O3SrTe(10-1) surface [P21/c] (outermost layer O, subsurface O and O, from the bulk band edges) was studied in DFT-r2SCAN, where its electron affinity equals 2.34 eV.
Within DFT-HSE06, double perovskite MnMoO6Sr2(10-1) surface [P21/c] (outermost layer O, subsurface O and O, from the bulk band edges) is found to have an electron affinity of 3.68 eV.
Within DFT-HSE06, O8SnZr3(112) surface [I-42m] (outermost layer 2 O, subsurface O, from the bulk band edges) is found to have an electron affinity of 2.50 eV.
The (010) surface of KNa2P3O9 [P-1] (ending in half a plane of O over K, half a plane of O and P, from the bulk band edges) was studied in DFT-HSE06, where its electron affinity equals 1.20 eV.
The (011) surface of Cs2Au2SnS4 [Fddd] (ending in Cs over S, from the bulk band edges) was studied in r²SCAN+rVV10, where its electron affinity equals 2.14 eV.
Within r²SCAN+U+rVV10, the (10-1) surface of CsWCl6 [C2/c] (ending in Cl over Cl and Cl, from the bulk band edges) is found to have an electron affinity of 5.43 eV.
O4PtSn(110) surface [I41md] (outermost layer 2 O, subsurface PtSn, from the bulk band edges) was studied in DFT-r2SCAN, where its electron affinity equals 5.80 eV.
Within DFT-HSE06, the (100) surface of Ni3Sb4O6F6 [I-43m] (ending in half a plane of O2F2 over 2 Sb, from the bulk band edges) is found to have an electron affinity of 3.36 eV.
Within DFT-HSE06, ordered BaTe0.5Se2.5(001) surface [Cm] (outermost layer Te, subsurface BaSe2, from the bulk band edges) is found to have an electron affinity of 3.56 eV.
Within r²SCAN+rVV10, the (40-1) surface of Ag2HfTe3 [C2/m] (ending in Te over half a plane of Ag and Te, from the bulk band edges) is found to have an electron affinity of 4.25 eV.
Within r²SCAN+U+rVV10, Cl9Cr2Cs3(10-11) surface [P63/mmc] (outermost layer Cl, subsurface Cs, from the bulk band edges) is found to have an electron affinity of 3.71 eV.
F6K2NaNi(110) surface [I4/mmm] (outermost layer a half layer of K, subsurface F, from the bulk band edges) was studied in DFT-HSE06, where its electron affinity equals 3.77 eV.